Simulation summary

Formula  Symmetry  Case  Functional  Remark  Result
Nb2VWC3  R3m, no. 160  Nb_W[0], 28-atom supercell, referenced to the pure elements  rMS-RPBEl  doubtful: it includes the strain energy of another functional's geometry  formation energy E_f -1.82 eV
MgScRhPt  F-43m  -  PET-MAD-S 1.6 (machine-learned potential)  -  B_0 127 GPa
In3NPSb  Cm  neutral In vacancy (site 5 of 6), 36-atom cell  r²SCAN  -  mean density of states in a window of roughly ±0.4 eV centred on E_F 0.131 states/eV per atom
Zn6S5Se  C222, no. 21  -  r²SCAN  -  isotropic shear modulus μ (Hill approximation) 34.70 GPa; modulus of elasticity (Hill average) 90.38 GPa; Poisson's ratio ν_H in the Hill approximation 0.302; aggregate compressional wave velocity V_P 5.302 km s⁻¹; polycrystalline shear wave velocity 2.823 km s⁻¹; Debye temperature (elastic) 345.5 K